DFT results

Calculations on GaP (space group P6_3mc) (wurtzite, uniaxial tension along [0001], all other stress components relaxed) with DFT (r2SCAN) yield a Young's modulus E in the linear elastic regime of 187 GPa.

With DFT-PBEsol, we obtain for AlNi3 (space group Pm-3m) (Cu3Au-type (L1_2), tensile loading in the [111] direction, zero transverse and shear stresses) a Young's modulus E in the linear elastic regime of 351 GPa.

With DFT (r2SCAN), we obtain for NbN (space group Fm-3m) (in tension along [210], other stresses relaxed) (remark: in r2SCAN the structure is unstable, or nearly so, even before it's strained) a Young's modulus E in the linear elastic regime of 292 GPa.

With DFT (r2SCAN), we obtain for BeCu (space group Pm-3m) ([111] tensile deformation with full transverse and shear relaxation) a Young's modulus E in the linear elastic regime of 322 GPa.